First-principles data

Crystal & Symmetry & System & Functional & Remark & Result \\
\hline
SnCuNiRh & F$\bar{4}$3m, no. 216 & - & HSE06 & - & lowest optical phonon at the zone centre (negative if imaginary) 155.7 cm⁻¹ \\
MoV$_3$N$_4$ & P$\bar{6}$m2, no. 187 & - & LDA & - & calculated band gap 0.00 eV \\
CuRhLaCa & Amm2, no. 38 & - & WC & - & calculated band gap 0.00 eV \\
Ag$_3$Pt & Pm$\bar{3}$m, no. 221 & (111)-plane biaxial strain: +2% & r2SCAN & - & volume 17.0 Å³ per atom \\
CdBeGe$_2$As$_4$ & I$\bar{4}$, no. 82 & uniaxial strain ∥ [001]: +2%, transverse dimensions constant & HSE06 & - & calculated band gap 0.95 eV \\
NbZrSe$_4$ & P2/m, no. 10 & - & HSE06 & - & calculated band gap 0.00 eV \\
C$_2$CdN$_2$S$_2$ & P2$_1$/c, no. 14 & - & rVV10 & without LO-TO splitting & top optical phonon 2097 cm⁻¹ \\
YB$_2$C$_2$ & P4/mbm, no. 127 & same cell size and shape as LaB$_2$C$_2$ & LDA & - & density of states within about 0.2 eV of the Fermi level 0.212 states/eV per atom \\
Mg3ZnSe4 & Amm2 & +1% biaxial strain in the (010) plane & r2SCAN & - & lattice constant a 4.243 Å; lattice constant b 10.03 Å; lattice constant c 10.06 Å; density 3.523 g/cm³; mean distance to the nearest neighbour 2.524 Å; shortest distance from Se to its first shell of neighbours 2.497 Å \\
IrBaNaH$_6$ & F$\bar{4}$3m, no. 216 & - & PBEsol+D3(BJ)-ATM & - & volume 12.2 Å³ per atom \\
ScMgAu2 & P4/mmm & - & MS-B86bl & - & calculated band gap 0.00 eV \\
MgZn & R$\bar{3}$m, no. 166 & - & PBEsol & - & volume 18.3 Å³ per atom \\